## reaction Hf(N(CH3)2)Cp(NH)* + H* → HfCp(NH)* + HN(CH3)2* on Hf/N-terminated HfN(100)
rev-vdW-DF2 results
remark: this method puts whole depositions too far uphill
ΔE of reaction with adsorbates at infinite separation: 1.23 eV

## interstitially incorporated Ni in amorphous Ga₂O₃, charge q = +3, E_F − E_VBM = E_g/2, mean of the per-cell minimum-energy sites
r²SCAN results
remark: not checked against measurements; a learned potential made the glass
solution energy relative to bulk Ni: 0.10 eV
E_sol vs. isolated Ni atom: -4.49 eV

## hydroxylated monoclinic HfO2(-111), with 2.3 terminal OH and 2.3 bridging OH per nm², band of the C-C stretch of CH3 bonded to C (one mode per cell) at the reacting site after the step O-H* + ZnEt2 → O-ZnEt* + C2H6, 1.3 nm² cell
r²SCAN+rVV10 results
remark: the product may have lower forms
mean bond distance of the stretching bonds: 1.535 Å
Cartesian harmonic force constant k coupling the two atoms along their bond: 17.3 eV/Å²

## Zn replacing Al near the interface of an amorphous Al₂O₃ layer on amorphous InGa₃Zn₂O₈, 5-coordinated site (all O) in amorphous InGa₃Zn₂O₈, 0.2 Å away from interface 1
HSE06 results
remark: one site in one model; shallow levels aren't counted
lowest-formation-energy charge state with the Fermi level at the valence band edge of amorphous InGa₃Zn₂O₈: 1 e
equilibrium defect charge in the n-type limit, E_F = E_C of amorphous InGa₃Zn₂O₈: -1 e

## zinc-blende AlP (F-43m), Bi on P's site
DD-RSH-CAM results
PL FWHM (300 K, electron capture, initial charge +1): 0.35 eV

## GaAl3P4 (P-43m), S on P's site, an ordered alloy
HSE06 results
remark: a further charge may be stable; this method missed its lab check
highest thermodynamically stable charge state: 1 e
lower limit of the stable charge states: 0.00 e

## homogeneous gas-phase protolytic reaction between SnH₃(CH₃) and H₂ producing SnH₄ and CH₄
PBE0-D3(BJ)//ωB97X-D3(BJ) results
enthalpy of reaction at 298 K: -36.8 kJ mol⁻¹

## monoclinic ZrO2 (P21/c), Ru on Zr's site, charge 0, spin 1, about C1 symmetry, nucleus: O with 1 Ru at 2.06 Å and 3 Zr at 2.18 to 2.31 Å, 2.06 Å from the atom with the most spin
HSE06 results
site-projected net spin of p character (PAW sphere): 0.046 electrons

## amorphous SiO₂ with a surface OH density of 4.1 nm⁻², reaction O-H* + O-BH2* → (O)2BH* + H2 (later ligand exchange; following O-H* + BH3 → O-BH2* + H2; the grafted B is bonded to one O and one OH of the surface), cell area 1.45 nm²
HSE06-D3(BJ)//r²SCAN+rVV10 results
remark: one patch of a glass that a learned potential made
E_LUMO − E_vac of the slab after reaction, with any gaseous byproduct removed: -1.56 eV

## wurtzite AlN (P63mc), Be on Al's site next to Ga on Al's site, charge -1, atom: Be with 4 N at 1.82 to 1.84 Å, part of the defect
PBEsol ΔSCF on r²SCAN geometries results
remark: such values missed their lab check, which had only other elements
Be 1s core-level shift with respect to Be_Al in the -1 charge state: -0.03 eV

## the second transition state in the aqueous cleavage of the Si-H bond of SiH2(CH3)-H (a cluster model of hydrogen-rich SiC or SiCO) by F⁻, 3 further explicit waters, etchant at 1 mol/L, associative path; at this point: Si-H breaks and H transfer
B3LYP-D4/C-PCM results
Si–H(leaving group) distance: 1.972 Å
imaginary-mode frequency ν_i (magnitude): 692 cm^-1

## the reaction Rh(cod)(Cp)* → Rh(cod)* + (Cp)* on Rh(211) precovered with 7.3 CO per nm², 1.78 nm² cell, cod: 1,5-cyclooctadiene
harmonic transition-state theory on RPBE//rev-vdW-DF2 results
remark: an adsorbate's ring lies on the surface, and has nearly left its metal; may be too fast, as any rise to the separated fragments isn't counted; the reactant is unbound in this method, so this means little
log10 k_f(200 °C) in s⁻¹: 6.6
log10 k_f(300 °C) in s⁻¹: 7.6
log10 k_f(400 °C) in s⁻¹: 8.3

## Zn replacing Al near the interface of an amorphous Al₂O₃ layer on amorphous In₃GaZn₂O₈, 4.8 Å into the amorphous Al2O3 from interface 2, at a site bonded to 5 O, Fermi level at the VBM of amorphous In3GaZn2O8, against hcp Zn and fcc Al
HISS results
remark: one site in one model; a hybrid's energy for a metal is a doubtful reference; not checked against measurements
formation energy of the -1 charge state: 7.42 eV

## Ga₂O₃ with an amorphous structure, O atom (bonded to 3 Ga; 3.48 Å from the defect) at interstitial H (charge -1; as a hydroxyl; nearest metals Ga at 2.4 Å, Ga at 2.5 Å, Ga at 2.7 Å, Ga at 3.3 Å and Ga at 3.3 Å)
HSE06 on r²SCAN geometries results
remark: such values missed their lab check; a learned potential made the glass; metals trap two of the electrons; includes a lasting rearrangement of the glass
C_Q(¹⁷O): 5.02 MHz

## reactant complex of the gas-phase insertion Ti(N(CH3)2)2Cl2 + SiF2 → Ti(N(CH3)2)2(SiClF2)Cl, 2S+1 = 1
r²SCAN-D4//ωB97X-D3(BJ) results
remark: not checked against measurements
enthalpy relative to the separated reactants at 298 K: -38.2 kJ mol⁻¹

## F diffusion along the coincidence interface of Cu(111) with N-terminated TiN(111), matched at 4:3 surface cells, rotated by 30°, TiN strained by -2.4% and -2.4%
r²SCAN results
remark: this method missed its lab check; an idealized interface; some host atoms leave their sites in the lowest form
minimum activation energy over directions, referenced to bulk diffusion: -0.41 eV
ΔQ + E_seg for the direction of lowest activation energy, with ΔQ = Q_gb − Q_bulk: -1.28 eV

## substitutionally In-doped w-CdSe (P6_3mc), In on 6.25% of the Cd sites, 1.1×10²¹ cm⁻³, neutral dopants in a periodic supercell, lattice constants fixed at the undoped r2SCAN+rVV10 values, without SOC
r²SCAN results
remark: not checked against measurements
Fermi-surface spectral weight of the unfolded band: 61 %
In contribution to the band at the Fermi level: 28 %
projected weight of the undoped band on the atom to be replaced, at the Fermi surface: 2.9 %

## the reaction Ru(acac)2(CO)2(g) + 2 Al(CH3)3(g) → Ru(s) + 2 Al(acac)(CH3)2(g) + CH3CCH(g) + HCHO(g) + 1/2 O2(g), acac: acetylacetonate
r²SCAN+rVV10//rev-vdW-DF2 results
remark: this method missed its lab check, putting depositions too far uphill
reaction energy from total electronic energies: 0.59 eV
reaction free energy at 200 °C with each gas at 1 bar: -0.34 eV
reaction free energy at 300 °C with each gas at 1 bar: -0.52 eV
reaction free energy at 400 °C with each gas at 1 bar: -0.70 eV

## bare (100) face of Ge with tilted dimers in p(2×2) periodicity, one impact of a neutral 50 eV Ar atom, impact along the surface normal, target point offset 0.1 Å from the highest Ge, initial lateral distances 0.10 Å to top Ge and 1.87 Å to subsurface Ge (1.6 Å deep), substrate temperature 0 K, at the time of maximum force on the incident particle
PBEsol on r²SCAN geometries results
remark: not checked against measurements; one trajectory, not a mean
potential energy relative to the slab at rest and the projectile at infinity: 30.34 eV

## Ge-Ge bond oxidation by aqueous Br₂ in wet etching of germanium (modeled as a GeH₂(GeH₃)-GeH₃ cluster), etchant conc. 1 M, single-step oxidation, 3 added explicit H₂O
r²SCAN-D4/SMD//B3LYP-D4 results
remark: this method missed its lab check; ωB97M-V's barriers for Ge and SiGe are far above those from measured etch rates
Gibbs free energy of activation ΔG‡ at 25 °C for the greatest climb from the reactants or any previously reached minimum: 61.6 kJ mol⁻¹
common logarithm of the transition-state theory (TST) rate per bond per second in 1 molar etchant at 25 °C: 2.0

## amorphous SnO2, one N2 molecule, at one cell's bottleneck, in a ring of 6 Sn and 6 O atoms, centred 1.32 Å from the nearest atom of the undisturbed glass, closest contact N to O 2.26 Å
PBE0-D3(BJ) on r²SCAN+rVV10 geometries results
remark: not checked against measurements; a learned potential made the glass; bonds of the glass change; for the intact gas, which may also react with the glass; a lower path may be missing
permeation activation energy E_P (maximum along the most favorable pathway through the glass, measured from the free gas): 5.34 eV
activation energy for diffusion, from the most stable site to the top of the easiest path through the glass: 3.07 eV

## low-density a-InGaZnO₄ (ρ = 4.75 g/cm³), O atom (neighbours Ga at 1.84 Å (which has 4 O), In at 2.17 Å (6 O), In at 2.19 Å (3 O); 2.91 Å from the defect) at an O vacancy holding one H (charge 0; as H on metal; the missing O was bonded to 2 In and 1 Zn; nearest metals In at 2.1 Å, Zn at 2.2 Å, In at 2.4 Å, Ga at 3.1 Å and Ga at 3.8 Å)
HSE06 on r²SCAN geometries results
remark: not checked against measurements; a learned potential made the glass; it may ionize in a larger cell; this form is never the stable one in HSE06
contact hyperfine parameter for O-17: -126 MHz
oxygen-17 principal hyperfine parameter A of smallest magnitude: -118 MHz
principal ¹⁷O hyperfine coupling constant of intermediate magnitude: -118 MHz
oxygen-17 principal hyperfine parameter A of largest magnitude: -142 MHz

## bixbyite diindium trioxide, (Mo_In–Hᵢ) defect complex, In site with 6 O ligands, mean bond length 2.19 Å, net spin moment 1 μB when the charge is +3 and 2 μB when it is +2
DD-r²SCAN results
remark: a lower electronic state was found; the pair isn't bound at some charges; such values missed their lab check
vertical transition energy for radiative electron capture, initial charge state +3: 0.07 eV
optical ionization energy (vertical) for electron detrapping from charge +2: 2.31 eV

## anatase (titanium(IV) oxide), Al_Ti center, spin magnetic moments of 2 and 1 μB in charge states +1 and 0, respectively
HSE06 results
remark: the same atoms are lower as another defect
total mass-weighted distortion ΔQ (+1/0): 2.43 amu^½ Å
maximum atomic displacement between charge states +1 and 0: 0.20 Å